First-principles data

The (10-10) surface of Ga2AlSb3 (space group P63mc) (7.5 Å film) was studied in DFT-PBEsol, where its surface energy γ equals 0.49 J/m^2.
Within hybrid DFT (HSE06), the tetragonal NbAsO5(100) surface (space group #85) (film 13.2 angstroms in thickness) is found to have a surface energy γ of 1.08 J/m^2.
the monoclinic Fe2Pd8Al(001) surface (space group #12) (film 17.4 angstroms in thickness) was studied in MACE-MPA-0 (machine-learned potential), where its surface energy γ equals 1.71 J/m^2.
Within DFT (r2SCAN), the rhombohedral MgCdHg3S5(11-20) surface (space group #160) (film 6.2 angstroms in thickness) is found to have a surface energy γ of 0.40 J/m^2.
the rhombohedral Co3Ni(11-20) surface (space group #166) (film 7.3 angstroms in thickness) was studied in r2SCAN+rVV10 (remark: doubtful: it includes the strain energy of another functional's geometry), where its surface energy γ equals 2.94 J/m^2.
Within DFT-PBEsol, the tetragonal PtCuGa4(101) surface (space group #123) (film 6.7 angstroms in thickness) is found to have a surface energy γ of 0.96 J/m^2.
Within PET-OMAD-S (machine-learned potential), the (110) surface of HfTiMoPd (space group P4mm) (4.6 Å film) is found to have a surface energy γ of 1.92 J/m^2.
the tetragonal YAu2Al2(100) surface (space group #139) (film 4.1 angstroms in thickness) was studied in DFT-PBEsol, where its surface energy γ equals 1.46 J/m^2.
Within DFT-PBEsol, the monoclinic Y2OS2(001) surface (space group #14) (film 10.1 angstroms in thickness) is found to have a surface energy γ of 0.87 J/m^2.
The (11-20) surface of SrPtAs (space group P-6m2) (4.3 Å film) was studied in hybrid DFT (HSE06) (remark: doubtful: it includes the strain energy of another functional's geometry), where its surface energy γ equals 0.81 J/m^2.
Within hybrid DFT (HSE06), the monoclinic PbCd2Se3(010) surface (space group #15) (film 6.2 angstroms in thickness) is found to have a surface energy γ of 0.47 J/m^2.
Within BLYP, the orthorhombic MgH2OCl2(100) surface (space group #62) (film 8.8 angstroms in thickness) (remark: doubtful: it includes the strain energy of another functional's geometry) is found to have a surface energy γ of 0.20 J/m^2.
the cubic VIrCuGa(110) surface (space group #216) (film 18.9 angstroms in thickness) was studied in DFT-PBEsol, where its surface energy γ equals 1.97 J/m^2.
Within DFT (LDA), the (110) surface of ZrTi2C3 (space group I4/mmm) (8.9 Å film) (remark: doubtful: it includes the strain energy of another functional's geometry) is found to have a surface energy γ of 1.87 J/m^2.
The (001) surface of TiMoSi (space group Pnma) (16.1 Å film) was studied in DFT (r2SCAN), where its surface energy γ equals 2.55 J/m^2.
The (001) surface of CoNiSi2 (space group P21) (8.8 Å film) was studied in DFT (r2SCAN), where its surface energy γ equals 1.39 J/m^2.
the hexagonal ZrAuIn(11-20) surface (space group #194) (film 9.6 angstroms in thickness) was studied in BLYP (remark: doubtful: it includes the strain energy of another functional's geometry), where its surface energy γ equals 0.76 J/m^2.
the tetragonal NiAgCu2(100) surface (space group #139) (film 7.5 angstroms in thickness) was studied in PET-OMat-S (machine-learned potential), where its surface energy γ equals 1.43 J/m^2.
Within PET-OMat-S (machine-learned potential), the hexagonal Ti2Al(10-10) surface (space group #194) (film 15.6 angstroms in thickness) is found to have a surface energy γ of 2.11 J/m^2.
the monoclinic CrRh2Te4(110) surface (space group #12) (film 11.3 angstroms in thickness) was studied in DFT (r2SCAN) (remark: doubtful), where its surface energy γ equals 0.70 J/m^2.
Within PET-OMat-S (machine-learned potential), the hexagonal Hf2Fe3Sn(10-10) surface (space group #194) (film 13.1 angstroms in thickness) is found to have a surface energy γ of 2.25 J/m^2.
the trigonal Ba2MgSn6(11-20) surface (space group #164) (film 6.9 angstroms in thickness) was studied in vdW-DF (remark: doubtful: it includes the strain energy of another functional's geometry), where its surface energy γ equals 0.53 J/m^2.
Within BEEF-vdW, the monoclinic Sr5Ga2(100) surface (space group #15) (film 9.0 angstroms in thickness) (remark: doubtful: it includes the strain energy of another functional's geometry) is found to have a surface energy γ of 0.45 J/m^2.
the orthorhombic In2AlNP2(010) surface (space group #44) (film 3.9 angstroms in thickness) was studied in DFT-PBEsol, where its surface energy γ equals 0.68 J/m^2.
The (100) surface of InAl4Sb5 (space group I-4) (19.7 Å film) was studied in PET-OMat-S (machine-learned potential), where its surface energy γ equals 0.76 J/m^2.
Experimentally, GaAs (F-43m) has a surface energy of 0.76 J/m² ((110) face, fracture surface energy). Within DFT-PBEsol, the (001) surface of SC16 GaAs (space group Pa-3) (10.4 Å film) is found to have a surface energy γ of 0.54 J/m^2.
Within BLYP+D3(BJ), the (010) surface of Cs2NH5 (space group Cm) (10.9 Å film) is found to have a surface energy γ of 0.29 J/m^2.
Within PET-OMat-S (machine-learned potential), the tetragonal Ti2Cr(101) surface (space group #139) (film 14.5 angstroms in thickness) is found to have a surface energy γ of 2.32 J/m^2.
Within vdW-DF, the orthorhombic BiGaO3(001) surface (space group #54) (film 5.0 angstroms in thickness) (remark: doubtful: it includes the strain energy of another functional's geometry) is found to have a surface energy γ of 0.96 J/m^2.
Within DFT-PBEsol, the cubic Zr3Al2O(001) surface (space group #213) (film 7.3 angstroms in thickness) is found to have a surface energy γ of 2.01 J/m^2.
the hexagonal ScNi2Sb(10-10) surface (space group #194) (film 10.9 angstroms in thickness) was studied in DFT (LDA) (remark: doubtful: it includes the strain energy of another functional's geometry), where its surface energy γ equals 2.03 J/m^2.
Within MACE-MPA-0 (machine-learned potential), the tetragonal MgCu4P2(001) surface (space group #136) (film 5.6 angstroms in thickness) is found to have a surface energy γ of 0.79 J/m^2.